Simulation summary

When one extra H2O molecule (intact or dissociated into two OH groups) in amorphous In-Ga-Zn-O (In:Ga:Zn = 4:1:1) (at a site beside a void where it rests at charge 0 as two hydroxyls, with O bonded to Ga at 2.04 Å, In at 2.34 Å, In at 2.38 Å, and O bonded to In at 2.21 Å, In at 2.24 Å, In at 2.28 Å) is calculated with DD-PBE0 (remark: a learned potential made the glass; not checked against measurements, and a related check on crystals missed; one site in one model), the ΔE(molecule → 2 OH) is -0.70 eV.

When one extra H2O molecule (intact or dissociated into two OH groups) in amorphous In-Ga-Zn-O (In:Ga:Zn = 10:1:1) (at a site beside a void where it rests at charge 0 as two hydroxyls, with O bonded to In at 2.26 Å, In at 2.32 Å, In at 2.33 Å, and O bonded to In at 2.15 Å, In at 2.18 Å) is calculated with HISS (remark: a learned potential made the glass; not checked against measurements, and a related check on crystals missed; one site in one model), the ΔE(molecule → 2 OH) is -0.61 eV.

We ran r²SCAN on one extra H2O molecule (intact or dissociated into two OH groups) in amorphous In-Ga-Zn-O (In:Ga:Zn = 1:2:1) (at a site beside a void where it rests at charge 0 as two hydroxyls, with O bonded to Ga at 1.83 Å, In at 2.09 Å, and O bonded to In at 2.13 Å, In at 2.28 Å) (remark: a learned potential made the glass; not checked against measurements, and a related check on crystals missed; one site in one model) and found that its ΔE(molecule → 2 OH) is -0.74 eV.

When one extra H2O molecule (intact or dissociated into two OH groups) in amorphous In-Ga-Zn-O (In:Ga:Zn = 3:1:2) (at a site beside a void where it rests at charge 0 as two hydroxyls, with O bonded to Zn at 2.06 Å, In at 2.14 Å, and O bonded to Ga at 1.96 Å, In at 2.34 Å) is calculated with r²SCAN (remark: a learned potential made the glass; not checked against measurements, and a related check on crystals missed; one site in one model), the ΔE(molecule → 2 OH) is -0.15 eV.

We ran HSE06 (relaxed in HSE06) on one added water molecule (whole or as two hydroxyls) in amorphous Ga-Zn oxide (Ga:Zn = 2:1) (at a site beside a void where it rests at charge 0 as two hydroxyls, with O bonded to Zn at 1.98 Å, Zn at 2.31 Å, and O bonded to Ga at 1.91 Å, Zn at 1.98 Å) (remark: a learned potential made the glass; not checked against measurements, and a related check on crystals missed; one site in one model; includes a lasting rearrangement of the glass) and found that its ΔE(molecule → 2 OH) is 0.02 eV.

When one added water molecule (whole or as two hydroxyls) in amorphous In-Ga-Zn oxide (In:Ga:Zn = 5:1:3) (at a site beside a void where it rests at charge 0 as two hydroxyls, with O bonded to Zn at 2.06 Å, In at 2.23 Å, In at 2.24 Å, and O bonded to Zn at 2.08 Å, In at 2.15 Å, In at 2.51 Å) is calculated with DD-PBE0 (remark: a learned potential made the glass; not checked against measurements, and a related check on crystals missed; one site in one model), the ΔE(molecule → 2 OH) is -0.31 eV.

We ran HSE06 (relaxed in HSE06) on one extra H2O molecule (intact or dissociated into two OH groups) in low-density a-InGaZnO₄ (5.24 g/cm³) (at a site beside a void where it rests at charge 0 as two hydroxyls, with O bonded to Zn at 2.11 Å, In at 2.19 Å, Zn at 2.23 Å, and O bonded to Zn at 1.95 Å, Zn at 1.95 Å) (remark: a learned potential made the glass; not checked against measurements, and a related check on crystals missed; one site in one model) and found that its ΔE(molecule → 2 OH) is -0.23 eV.

We ran DD-PBE0 on one extra H2O molecule (intact or dissociated into two OH groups) in amorphous In-Ga-Zn-O (In:Ga:Zn = 1:3:6) (at a site beside a void where it rests at charge 0 as two hydroxyls, with O bonded to Zn at 1.93 Å, Zn at 1.93 Å, and O bonded to Ga at 1.86 Å, Zn at 1.92 Å) (remark: a learned potential made the glass; not checked against measurements, and a related check on crystals missed; one site in one model; includes a lasting rearrangement of the glass) and found that its ΔE(molecule → 2 OH) is -0.67 eV.

When an extra H2O (molecular or dissociated to form two hydroxyls) in amorphous In₂O₃ (at a site beside a void where it rests at charge 0 as two hydroxyls, with O bonded to In at 2.19 Å, In at 2.20 Å, In at 2.62 Å, and O bonded to In at 2.21 Å, In at 2.23 Å) is calculated with r²SCAN (remark: a learned potential made the glass; not checked against measurements, and a related check on crystals missed; one site in one model), the ΔE(molecule → 2 OH) is -0.50 eV.

When one extra H2O molecule (intact or dissociated into two OH groups) in amorphous In-Ga-Zn-O (In:Ga:Zn = 5:1:6) (at a site beside a void where it rests at charge 0 as two hydroxyls, with O bonded to Zn at 2.01 Å, Zn at 2.18 Å, In at 2.21 Å, and O bonded to Ga at 2.04 Å, In at 2.35 Å, Zn at 2.38 Å) is calculated with r²SCAN (remark: a learned potential made the glass; not checked against measurements, and a related check on crystals missed; one site in one model; includes a lasting rearrangement of the glass), the ΔE(molecule → 2 OH) is -0.54 eV.

We ran HSE on one extra H2O molecule (intact or dissociated into two OH groups) in amorphous In-Ga-Zn-O (In:Ga:Zn = 3:2:1) (at a site beside a void where it rests at charge 0 as two hydroxyls, with O bonded to In at 2.11 Å, In at 2.14 Å, and O bonded to Zn at 1.99 Å, In at 2.06 Å) (remark: a learned potential made the glass; not checked against measurements, and a related check on crystals missed; one site in one model) and found that its ΔE(molecule → 2 OH) is -0.35 eV.

When one extra H2O molecule (intact or dissociated into two OH groups) in amorphous In-Ga-Zn-O (In:Ga:Zn = 1:3:2) (at a site beside a void where it rests at charge 0 as two hydroxyls, with O bonded to Ga at 1.81 Å, Zn at 1.97 Å, and O bonded to Ga at 1.91 Å, Ga at 2.05 Å, Zn at 2.24 Å) is calculated with HSE06 (relaxed in HSE06) (remark: a learned potential made the glass; not checked against measurements, and a related check on crystals missed; one site in one model), the ΔE(molecule → 2 OH) is -0.25 eV.

We ran DD-PBE0 on one added water molecule (whole or as two hydroxyls) in amorphous In-Ga oxide (In:Ga = 3:1) (at a site beside a void where it rests at charge 0 as two hydroxyls, with O bonded to Ga at 1.94 Å, In at 2.18 Å, and O bonded to In at 2.21 Å, In at 2.23 Å) (remark: a learned potential made the glass; not checked against measurements, and a related check on crystals missed; one site in one model) and found that its ΔE(molecule → 2 OH) is -1.01 eV.

When one extra H2O molecule (intact or dissociated into two OH groups) in amorphous In-Ga-Zn-O (In:Ga:Zn = 2:1:3) (mean over sites beside voids) is calculated with HISS (remark: a learned potential made the glass; not checked against measurements, and a related check on crystals missed), the ΔE(molecule → 2 OH) is -0.99 eV.

We ran HISS on one added water molecule (whole or as two hydroxyls) in amorphous In-Zn oxide (In:Zn = 1:5) (mean over sites beside voids) (remark: a learned potential made the glass; not checked against measurements, and a related check on crystals missed) and found that its ΔE(molecule → 2 OH) is -1.01 eV.

We ran HSE06 (relaxed in HSE06) on one added water molecule (whole or as two hydroxyls) in amorphous In-Zn oxide (In:Zn = 1:3) (at a site beside a void where it rests at charge 0 as two hydroxyls, with O bonded to Zn at 1.96 Å, Zn at 2.08 Å, Zn at 2.48 Å, and O bonded to Zn at 2.07 Å, In at 2.16 Å, Zn at 2.37 Å) (remark: a learned potential made the glass; not checked against measurements, and a related check on crystals missed; one site in one model) and found that its ΔE(molecule → 2 OH) is -0.58 eV.